Task: estimate the PBE result for Ti4CoSi (P4/mcc).
Answer: total magnetic moment per atom 0.0 Bohr magnetons per atom

Q: What does r²SCAN+rVV10 give for Co2Au3In3 (P3m1) (+3% uniaxial strain along [0001], other dimensions held)?
A: The total magnetic moment per atom is 0.4 Bohr magnetons per atom.

Task: estimate the PBE result for the Fe-Co-Pt-Ni compound Fe<sub>5</sub>CoPtNi (P4/mmm, No. 123) (+0.8% uniaxial strain along [010]).
Answer: total magnetic moment per atom 1.9 Bohr magnetons per atom

Q: What does LDA give for nickel hexathiohypodiphosphate (NiPS<sub>3</sub>) (C2/m, No. 12) (+1% biaxial strain in the (001) plane, other dimensions held)?
A: The total magnetic moment per atom is 0.0 Bohr magnetons per atom.

Q: What does PBE give for Heusler MnNi<sub>2</sub>Si?
A: The total magnetic moment per atom is 0.9 Bohr magnetons per atom.

Q: What does r²SCAN give for Sr2MnO4 (I4/mmm)?
A: The total magnetic moment per atom is 0.0 Bohr magnetons per atom.

Task: estimate the PBE result for the Zr-Mn compound ZrMn (Cmmm, No. 65) (on the lattice of NbMn).
Answer: total magnetic moment per atom 0.0 Bohr magnetons per atom

Task: estimate the PBE result for CrFeAl<sub>2</sub>Ge<sub>2</sub> (chromium iron aluminum germanide) (P-4m2, No. 115).
Answer: total magnetic moment per atom 0.5 Bohr magnetons per atom